First-principles data

Compound  Case  Functional  Remark  Free-surface segregation energy from a substitutional site in bulk Cu (negative if bound) (solute at its most stable site on either fracture surface) [eV]
aluminum solute at the Σ11[1-10](332) symmetrical tilt grain boundary in face-centered cubic copper  areal solute density 1/1.20 nm⁻²  DFT-r2SCAN  not checked against measurements  -0.17